MEAM (force field) gives rock salt titanium mononitride (+1.5% biaxial strain parallel to (001)) a lowest optical phonon frequency at Γ (imaginary shown as negative) of 415.7 cm^-1.